DFT results

Q: What does DFT (r2SCAN) give for an O atom (bonded to 2 In, 1 Ga and 1 Zn; 3.98 Å from the defect) at interstitial H (charge -1; as H on metal; nearest metals In at 1.8 Å, In at 1.8 Å, Ga at 2.7 Å, Ga at 3.1 Å and In at 3.2 Å) in amorphous InGaZnO4 (remark: not checked against measurements; a learned potential made the glass; usually not the lowest form at this charge; without the cell's charged background, about 0.2 eV higher per unit of positive charge; with the core hole its sign may differ)?
A: The O 1s XPS binding energy shift (initial-state approximation) referenced to the mean of all O sites in the defect-free film is 0.02 eV and the O 1s binding energy shift in the initial-state approximation, relative to the same atom without the defect is -0.02 eV.